At the r²SCAN ΔSCF on r²SCAN+rVV10 geometries level, an In atom (in C6H15InN; bonded to 2 C and N, and to O of the surface) of reacted (3-dimethylaminopropyl)dimethylindium (split into C6H15InN (on O) and CH3 (on In)) on clean amorphous InGaZnO4 surface (adsorbate coverage of 0.86 per nm²) (remark: not checked against measurements; one small patch, and a learned potential made the glass; other products may be lower) shows a core-level In 3d5/2 binding-energy shift (relative to In bonded to 3 C and N in gaseous InMe2(dmp)) of 1.23 eV, an initial-state part of the In 3d5/2 shift (relative to In bonded to 3 C and N in gaseous InMe2(dmp)) of 2.09 eV and a final-state (screening) part of the In 3d5/2 shift (relative to In bonded to 3 C and N in gaseous InMe2(dmp)) of -0.86 eV.
At the PBEsol ΔSCF on r²SCAN+rVV10 geometries level, an In atom (in C2H6In; bonded to 2 C, and to 4 Mo of the surface) of the adsorbed product of the step InMe3 → InMe2* + Me* on adsorbate-free Mo (110) facet (adsorbate coverage of 0.89 per nm²) (remark: not checked against measurements; the product may have lower forms) shows a core-level In 3d5/2 binding-energy shift (relative to In bonded to 3 C in gaseous InMe3, after adding the adsorbate-free surface's work function) of -1.99 eV.
According to PBEsol ΔSCF on r²SCAN+rVV10 geometries, a surface In atom (bonded to 4 O and 2 F; 1.2 Å below the surface's top heavy atom; one of 3 alike) of fluorinated bixbyite In2O3(111) surface (3.4 bridging F/nm²) (remark: its lab check passed, but had no case like this) has an In 3d5/2 core-level shift with respect to the substrate line of 0.51 eV.
At the PBEsol ΔSCF on r²SCAN+rVV10 geometries level, an In atom (bonded to 3 Cl, and to O of the surface) of intact adsorbed InCl3 on amorphous SiO2 with 4.1 OH per nm² (coverage 0.69 per nm²) (remark: not checked against measurements; one small patch, and a learned potential made the glass; the surface is metastable, as it has a lower form) shows an In 3d5/2 binding energy shift relative to In bonded to 3 Cl in gas-phase InCl3 of -1.58 eV.
According to r²SCAN ΔSCF on r²SCAN+rVV10 geometries, an In atom (bonded to 3 C, and to F of the surface) of intact adsorbed InMe3 on a-Al2O3 (7.2 F/nm²) (adsorbate coverage of 0.90 per nm²) (remark: not checked against measurements; one small patch, and a learned potential made the glass; the surface is metastable, as it has a lower form; at best metastable, as a reacted form is lower; a bond of the surface opens) has an In 3d5/2 CLS w.r.t. In bound to 3 C in gaseous Me3In of 1.60 eV, an initial-state part of the In 3d5/2 shift (relative to In bonded to 3 C in gaseous InMe3) of 2.30 eV and a final-state (screening) part of the In 3d5/2 shift (relative to In bonded to 3 C in gaseous InMe3) of -0.70 eV.
According to HSE06 ΔSCF on r²SCAN+rVV10 geometries, a surface In atom (bonded to 3 As; 0.7 Å below the surface's top heavy atom; one of 3 alike) of bare In0.5Ga0.5As(110) (remark: its lab check passed, but had no case like this; the alloy is an ordered stand-in) has an In 3d5/2 core-level shift with respect to the substrate line of 0.37 eV.
According to r²SCAN ΔSCF on r²SCAN+rVV10 geometries, a surface In atom (bonded to 3 P, and to Cl of the adsorbate; 0.3 Å below the adsorbate-free surface's top heavy atom) beside the adsorbed product of the step HfCl4 → HfCl3* + Cl* on bare, unpassivated (110) InP (adsorbate coverage of 0.68 per nm²) (remark: its lab check passed, but had no case like this; the product may have lower forms) has an In 3d5/2 core-level shift with respect to the substrate line of 0.07 eV, a ΔBE_initial(In 3d5/2) vs. substrate peak of -0.22 eV and a final-state component of the In 3d5/2 CLS (referenced to the substrate line) of 0.29 eV.
At the r²SCAN ΔSCF on r²SCAN+rVV10 geometries level, an In atom (bonded to 3 Cl, and to 3 Ru of the surface) of intact adsorbed InCl3 on (0001) face of ruthenium with 25% of its hcp hollows filled by oxygen in a 2×2 superstructure (adsorbate coverage of 0.99 per nm²) (remark: not checked against measurements; partly dissociated, with a bond stretched by over 18%; at best metastable, as a reacted form is lower) shows a XPS chemical shift of In 3d5/2 vs. In bonded to 3 Cl in InCl3(g) (adsorbate-free surface work function added) of -3.85 eV, an initial-state In 3d5/2 binding energy shift (vs. In bound to 3 Cl in gaseous InCl3, work function of the adsorbate-free surface added) of -0.85 eV and a screening contribution to the In 3d5/2 binding energy shift with respect to In bound to 3 Cl in gaseous InCl3, with the work function of the adsorbate-free surface added of -3.00 eV.